Simulation summary

Task: estimate the r²SCAN result for Ge3SnTe4 in No. 121 (remark: doubtful: it relaxed to a cell whose proportions differ from the given one's by over 8%).
Answer: N(E) within ~0.2 eV of EF 0.379 states/eV per atom

Q: What does GGA-PBEsol give for Hf2InC MAX phase in P63/mmc (at 16 GPa)?
A: The N(E) within ~0.2 eV of EF is 0.242 states/eV per atom.

Q: What does r²SCAN give for SrCa2LaNi in P4/mmm (-2.25% biaxial strain in the (100) plane, other dimensions held)?
A: The N(E) within ~0.2 eV of EF is 0.716 states/eV per atom, the E_strain is 8.726 meV per atom and the avg. in-plane stress (+ = tension) is -1.801 GPa.

Task: estimate the LDA result for Ru2CuAl3 intermetallic in No. 65 (at 7.5 GPa).
Answer: N(E) within ~0.2 eV of EF 0.309 states/eV per atom

Q: What does r2SCAN+SOC give for IrIn6 intermetallic in No. 123 (+3% biaxial strain in the (110) plane)?
A: The N(E) within ~0.2 eV of EF is 0.450 states/eV per atom.

Task: estimate the WC result for KSrMg4 intermetallic in No. 216 (remark: doubtful).
Answer: N(E) within ~0.2 eV of EF 0.753 states/eV per atom

Q: What does SCAN+rVV10 give for ZrHfNi2Ge4 in P4mm?
A: The N(E) within ~0.2 eV of EF is 0.573 states/eV per atom.

Q: What does HISS give for WPt2Ni in I4/mmm?
A: The N(E) within ~0.2 eV of EF is 0.404 states/eV per atom and the average band velocity magnitude at EF is 4.943 10⁵ m/s.

Q: What does LAK give for HfPt2Cu in P4/mmm?
A: The N(E) within ~0.2 eV of EF is 0.536 states/eV per atom and the average band velocity magnitude at EF is 4.067 10⁵ m/s.

Q: What does HSE give for AgPd in P3m1?
A: The N(E) within ~0.2 eV of EF is 0.471 states/eV per atom and the average band velocity magnitude at EF is 6.056 10⁵ m/s.

Task: estimate the HSE06+D3(BJ) result for HfSeTe in P-3m1.
Answer: N(E) within ~0.2 eV of EF 0.185 states/eV per atom

Task: estimate the HSE result for MoN2Si in No. 156 (on the lattice of MoAlN2).
Answer: N(E) within ~0.2 eV of EF 0.131 states/eV per atom